Simulation summary

## rock-salt MgO with 8 Be for Mg in 16 formula units, lowest arrangement found, stress-free
r²SCAN+rVV10 results
remark: not checked against measurements; the rock-salt cell is probably only metastable; the rock-salt cell is far from its ideal form
energy relative to 0.5 rock-salt MgO + 0.5 wurtzite BeO: 314.1 meV per formula unit